Computed values

[MACE-MPA-0 (machine-learned potential)] NbWCr₂N₂ (P4mm), (110) surface plane, 6.4 Å slab: γ_surf = 1.8 J m-2
[PBEsol] ordered Ba₀.₅Ca₀.₅Si₂ (C222₁), (110) surface plane, 19.5 Å slab: D(E) averaged from about 0.2 eV below to about 0.2 eV above E_F = 0.275 states/eV per atom
[PBEsol] Be₃ZnSTeSe₂ (Cm), (010) surface plane, 11.4 Å slab: VBM depth below vacuum = 5.9 eV
[PBE] Li₄GeO₄ (Cmcm), substitutional Sb impurity at the Ge site, 1 out of 4: net spin magnetic moment per cell = 1 μ_B, largest atomic spin magnetic moment = 0.160 μ_B